First-principles data

crystal; space group; method; optical dielectric constant (real part, 633 nm); absorptive part ε_2 of the complex permittivity for 633 nm light
Cu₃GaTe₄; No. 160; r2SCAN+rVV10; 0.75; 4.1
Ba₃ZnIn; No. 63; r2SCAN+rVV10; -6.5; 13
La₆IrGa₂; No. 38; DFT-r2SCAN; -5.9; 22
La₂PdPt₃P₄; No. 115; DFT-r2SCAN; 3.1; 15
Mg₃Rh₂; No. 127; DFT-r2SCAN; -3.1; 17
Ti₇TaN₈; No. 225; DFT-r2SCAN; -12; 2.5
BaSbI; No. 63; r2SCAN+rVV10; 0.01; 1.5
BaNiGa₃; No. 107; DFT-r2SCAN; -6.3; 13
La₂YRu; No. 62; DFT-r2SCAN; -1.2; 23
LaRhAl4Si2; P4/mmm; DFT-r2SCAN; 0.80; 26
Sn₆P₂TeSe₃; No. 12; r2SCAN+rVV10; 6.6; 58
BaIn₂Ge₂; No. 139; DFT-r2SCAN; 3.0; 20